First-principles data

crystal & space group & case & experiment & theory & remark & result \\
\hline
SrAsPN4 & Cc & on the lattice of CaAsPN4 & - & HSE & - & calculated min. direct gap 5.011 eV \\
B3N2P & I-4m2 & -1.6% uniaxial strain along [110] & - & r2SCANh & - & calculated min. direct gap 2.530 eV \\
orthorhombic CdHg3ZnSe5 & No. 44 & - & - & B3PW91 & - & calculated min. direct gap 0.743 eV \\
rhombohedral SiGe & No. 166 & - & - & HSE03 & - & calculated min. direct gap 1.139 eV \\
antifluorite potassium telluride & - & +3% axial strain in the [001] direction & - & r2SCAN-L & - & calculated min. direct gap 2.423 eV \\
TlNaCdO2 & C2/m & - & - & rev-vdW-DF2 & - & calculated min. direct gap 0.978 eV \\
rhombohedral Mg2Zn3S5 & No. 160 & - & - & PBEsol+D3 & - & calculated min. direct gap 2.563 eV \\
Ba2La4SO7 & R3m & +4.5% biaxial strain in the (0001) plane, other dimensions held & - & DD-RSH-CAM & - & calculated min. direct gap 5.479 eV \\
B3 beryllium sulfide & - & under biaxial strain of +1% in the (110) plane & - & HSE & - & calculated min. direct gap 6.694 eV \\
monoclinic SnSb2O6 & No. 15 & - & - & r²SCAN & doubtful: the gap is so narrow that the bands may be crossed or inverted & calculated min. direct gap 0.015 eV \\
trigonal LiTlS & No. 156 & applied [0001]–[1-100] shear of +3.38% & - & HSEsol & - & calculated min. direct gap 2.475 eV \\
trigonal AlB2N3 & No. 156 & under biaxial strain of -1% in the (11-20) plane & - & PBE0 & - & calculated min. direct gap 6.471 eV \\
monoclinic K3RbAg2Bi2 & No. 6 & - & - & HSE & - & calculated min. direct gap 1.406 eV \\
hexagonal Ca3SeC3 & No. 187 & +2% biaxial strain parallel to (0001), zero out-of-plane strain & - & HSE & - & calculated min. direct gap 2.647 eV; strain-induced change in total energy 7.698 meV/atom; ⟨σ∥⟩ (tension positive) 3.201 GPa \\
cubic NaRa2O6Cl & No. 225 & - & - & DD-r2SCANH & - & calculated min. direct gap 3.869 eV \\
orthorhombic Sb2Se3 & Pnma & -2% uniaxial strain along [001] & unstrained Sb2Se3 (orthorhombic, Pnma): smallest direct gap = 1.17 eV (298 K) & B3PW91 & - & calculated min. direct gap 1.901 eV \\
tetragonal AgAlSnS4 & No. 82 & lattice parameters set to AgAlSnSe4 values & - & DSH & - & calculated min. direct gap 3.251 eV \\
Cs2Hg3Zr2S8 & P-1 & - & - & r2SCAN+rVV10 & - & calculated min. direct gap 2.444 eV \\
monoclinic Bi4SOSe2Cl4 & No. 8 & +4.5% axial strain in the [001] direction & - & HSE06+D3(BJ) & - & calculated min. direct gap 2.356 eV \\
trigonal Ga3PAs2 & No. 156 & +1.5% strain along the [0001] axis, no transverse cell relaxation & - & RS-DDH & - & calculated min. direct gap 1.200 eV \\
CoI3 & R-3 & at 4.5 GPa & - & HSE & - & calculated min. direct gap 1.583 eV \\
cubic LiHfRhSi & No. 216 & - & - & HSE & - & calculated min. direct gap 2.635 eV; mh* (harmonic average over directions) 0.576 m0 \\
Li2NiO2 & Immm & - & - & r²SCAN & - & calculated min. direct gap 1.690 eV \\
tetragonal Al2AsSb & No. 115 & lattice parameters set to Ga2AsSb values & - & LDA (VWN) & - & calculated min. direct gap 0.618 eV \\